{"formula": "Ba3C2N4", "sg": "Immm, #71", "xc": "r2SCAN", "plasma frequency ω_p [eV]": 1.40, "rms electron group velocity at E_F [×10⁵ m/s]": 3.58, "product of resistivity and mean free path [×10⁻¹⁶ Ω m²]": 96.6, "ħω_p,min [eV]": 0.99, "maximum plasma frequency [eV]": 1.57, "ρ_0λ along the best axis [×10⁻¹⁶ Ω m²]": 75.4}
{"formula": "Bi2La4SeSn", "sg": "P2/m, #10", "xc": "r2SCAN+rVV10", "plasma frequency ω_p [eV]": 1.50, "rms electron group velocity at E_F [×10⁵ m/s]": 4.85, "product of resistivity and mean free path [×10⁻¹⁶ Ω m²]": 111, "ħω_p,min [eV]": 1.37, "maximum plasma frequency [eV]": 1.58, "ρ_0λ along the best axis [×10⁻¹⁶ Ω m²]": 101}